When FE ZrO₂(111) (Pca2_1) between (111)-oriented silver plates with no voltage across them (t = 6 cation planes, fcc Ag with in-plane lattice set to the film's, abrupt interfaces, single ferroelectric domain, cubic-fluorite reference for P, plane index counted from the interface P is directed away from) is calculated with r²SCAN+rVV10 (remark: not checked against measurements; the electrode is strained by up to 6.2%), the average Bader charge of the cations in cation plane 1 is 2.64 e, the average Bader charge of the cations in cation plane 2 is 2.69 e, the average Bader charge of the cations in cation plane 3 is 2.68 e, the average Bader charge of the cations in cation plane 4 is 2.68 e, the average Bader charge of the cations in cation plane 5 is 2.68 e and the average Bader charge of the cations in cation plane 6 is 2.60 e. We ran rev-vdW-DF2 on the reaction Co(CH2CHCH2)(CO)3* → Co(CH2CHCH2)(CO)2* + CO* on Co/Si-terminated CoSi(100) precovered with 2.6 CH2CHCH2 per nm² (1.56 nm² cell) (remark: the barrier may be too high, as the path starts above the reactants' lowest state) and found that its Co-C separation at the saddle point for the dissociating bond is 2.84 Å, its absolute value of the transition-state imaginary frequency, frozen slab is 197 cm⁻¹, its net Bader charge of the adsorbate at the transition state is -1.27 e and its ZPE correction to the forward barrier is -0.05 eV. When an O atom (neighbours Zn at 1.96 Å (which has 4 O), In at 2.12 Å (6 O), In at 2.22 Å (6 O), In at 2.32 Å (5 O); 2.15 Å from the defect) at an O vacancy (charge 0; the missing O was bonded to 3 In and 1 Zn; nearest metals In at 1.8 Å, Zn at 2.1 Å, In at 2.3 Å, In at 2.3 Å and Ga at 3.3 Å) in In-Ga-Zn oxide (amorphous, 2:1:1 metal atomic ratio) (broadening = 1 eV, energy calibrated to expt. ZnO peak) is calculated with LAK with a full core hole on r²SCAN geometries (remark: not checked against measurements; a learned potential made the glass), the maximum cross-section σ_max of the 1st of 3 O K-edge absorption peaks is 0.89 Mb, the O K-edge XAS intensity at the top of peak 2 of 3 (as a cross section) is 0.64 Mb and the O K-edge NEXAFS cross section at the 3rd of 3 maxima is 0.42 Mb. We ran ωB97X-D3(BJ) on the gas-phase abstraction Cu(P(CH3)3)(acac) + H → Cu(CH3C(O)CHC(CH2)O)(P(CH3)3) + H2 (acac: acetylacetonate) and found that its ΔS‡(298 K, 1 bar) relative to separated reactants on the doublet surface is -93.1 J/(mol K) and its zero-point energy correction to the activation enthalpy from separated reactants (doublet pathway) is -6.5 kJ mol⁻¹. When an H interstitial near the SiO₂/GaN(1-100) interface (site in a-SiO₂ at 4.6 Å from interface no. 1, bound to 1 O in the +1 state and to 1 Si in the -1 state) is calculated with HSE06 hybrid DFT (remark: one site in one model; one charge is only metastable; its depth differs with its charge; this method missed its lab check), the defect level (+1/-1) above EV of a-SiO₂ is 4.62 eV and the CTL (+1/-1) depth below the a-SiO₂ CBM is 2.85 eV. We ran harmonic transition-state theory on optB88-vdW//rev-vdW-DF2 on the reaction HCOOH* → HCO* + OH* on Ir(111) precovered with 3.1 acac per nm² (1.61 nm² cell, acac: acetylacetonate) (remark: the same calculation in rev-vdW-DF2 missed its lab check on clean surfaces' barriers; the layer has a lower arrangement that the search missed; counts from the reactant's rearranged layer; the top may be too high, as its layer is in a higher form than the reactant's; the search may have missed a lower arrangement of the layer; any barrier to entering the layer is left out) and found that its log₁₀ of the reaction probability per gas-surface collision at 300 °C, without blocking by the layer is -7.5. When NbN in Fm-3m (uniaxial tension along [100] superimposed on a constant hydrostatic pressure of 4 GPa, other stress components relaxed, stress and strain relative to the hydrostatic state) is calculated with r2SCAN meta-GGA (remark: not checked against measurements; in r2SCAN the structure is unstable, or nearly so, even before it's strained; earlier instabilities weren't tested), the ideal tensile strength (first maximum of the true stress) is 33.1 GPa and the engineering strain corresponding to the ideal tensile strength is 12.5 %. We ran r²SCAN with half a core hole on an O atom (neighbours Zn at 1.85 Å (which has 3 O), Ga at 1.87 Å (4 O), Ga at 1.91 Å (4 O); 1.99 Å from the defect) at an O vacancy (charge +2; the missing O was bonded to 1 Ga and 2 Zn; nearest metals Zn at 1.8 Å, Ga at 1.9 Å, Zn at 2.2 Å, Ga at 3.1 Å and Zn at 3.4 Å) in amorphous Ga-Zn oxide (Ga:Zn = 1:2) (remark: such values missed their lab check; a learned potential made the glass; includes a lasting rearrangement of the glass) and found that its O K-edge XAS onset shift vs. the same atom in the defect-free structure is 0.17 eV and its E_centroid(with defect) − E_centroid(without defect) for the same atom's O K-edge absorption is 0.05 eV. When S on O's site next to S on O's site in wurtzite ZnO in P63mc (charge +1, spin 1/2, about Cs symmetry, nucleus: S with 4 Zn at 2.27 to 2.34 Å, part of the defect and with the most spin, mean of 2 alike) is calculated with HSE06 hybrid DFT (remark: this charge is never the stable one), the CQ(³³S) is -20.8 MHz, the ηQ is 0.18, the N↑ − N↓ in the atom's Voronoi cell is 0.349 electrons, the Ns↑ − Ns↓ in the atom's PAW sphere is 0.011 electrons, the p contribution to the site's PAW-sphere spin magnetisation is 0.238 electrons and the d-orbital spin population in the atom's PAW sphere is 0.001 electrons. When the reaction Si-C + CH3OH → Si-OCH3 + H-C of one molecule with one Si-C bond in amorphous SiOCN with 11 at.% H (Si₄₀O₄₀N₁₈C₁₀H₁₄ model) (attack on Si bonded to 1 O and 3 C, cleaving one typical 1.84 Å bond to C that carries 2 H and 2 Si, at 105°, 109° and 114° to that bond) is calculated with rev-vdW-DF2 on r²SCAN+rVV10 geometries (remark: the same calculation in r2SCAN+rVV10 missed its lab check on reaction energies; the glass is a bond-switching model), the overall reaction energy from the free gas molecule and guest-free glass to the product (negative if downhill) is 0.73 eV. We ran ωB97X-D3(BJ) on the product complex of the gas-phase ligand exchange IrCl3 + SiH(CH3)3 → IrHCl2 + SiCl(CH3)3 (triplet) and found that its ΔS with respect to the free reactants at 298 K and 1 bar is -160.0 J/(mol K), its sum of Hirshfeld charges on the atoms of the first reactant is -0.27 e and its fragment spin population of reactant 1 is 1.99. We ran HSE06//r²SCAN+rVV10 on the reaction O(surface) + 2 HF(g) → 2 F(surface) + H2O(g) on rearranged, initially bare monoclinic ZrO₂(001) surface in which 5.6 O atoms per nm² have each been replaced by 2 F (surface unit cell of 1.07 nm²) (remark: not checked against measurements) and found that its avg. reaction energy, zero to current coverage is -2.14 eV and its mean reaction energy between 2.8 nm⁻² and this coverage is -1.77 eV.